According to PBE0-D3(BJ)/SMD//B3LYP-D4, the aqueous reaction of HF with Si(NHSiH₃)₂(NH₂)–NHSiH₃ (a molecular model of silicon nitride) to cleave the Si–N linkage (3 extra explicit H2O, [etchant] = 1 M, associative pathway) (remark: this method missed its lab check) has a Gibbs energy of the second intermediate relative to the separated reactants (adduct, 25 °C) of 27.5 kJ/mol, a Gibbs energy of the third transition state relative to the separated reactants (H transfer, 25 °C) of 29.4 kJ/mol and a Gibbs energy of the third intermediate relative to the separated reactants (adduct, 25 °C) of -4.9 kJ/mol.
According to LC-ωPBE-D3(BJ)/SMD//B3LYP-D4, aqueous etching of the Hf–O linkage of the cluster Hf(OH)₃-OTi(OH)₃, a model of doped or mixed HfO₂, by HF (3 additional explicit waters, etchant concentration 1 mol/L, via initial coordination of the entering group to the metal) (remark: this method missed its lab check; includes the metal's uptake of water; the metal may hold too few waters; forms with a further bridge, which can be much lower, were left out) has a Gibbs energy of the second intermediate relative to the separated reactants (with the bond whole and a new group other than water on the metal, 25 °C) of -83.8 kJ/mol.
At the PBE0-D3(BJ)/SMD//B3LYP-D4 level, the aqueous cleavage of the V-O bond of VO(OH)2-OVO(OH)2 (a cluster model of V2O5) by H2O2 (keeping its O-O bond) (3 further explicit waters, etchant at 1 mol/L, a path on which the metal first binds the new group) (remark: this method missed its lab check; includes the metal's uptake of water; the metal may hold too few waters; forms with a further bridge, which can be much lower, were left out) shows a Gibbs energy of the second intermediate relative to the separated reactants (with the bond whole and a new group other than water on the metal, 25 °C) of 3.1 kJ/mol and a Gibbs energy of the third transition state relative to the separated reactants (H transfer, 25 °C) of 18.5 kJ/mol.